DFT results

When Ni₇Ti₂ (space group C2/m, No. 12) is calculated with r²SCAN, the mass per unit volume is 8.23 g/cc, the decomposition energy (negative if stable) is 86 meV/atom, the cohesive energy is 4.99 eV/atom and the density of states at the Fermi level is 0.81 per eV per atom.

We ran r²SCAN on Cu₅O (space group I4/mmm, No. 139) and found that its mass per unit volume is 8.12 g/cc, its decomposition energy (negative if stable) is 127 meV/atom, its cohesive energy is 3.85 eV/atom and its density of states at the Fermi level is 0.20 per eV per atom.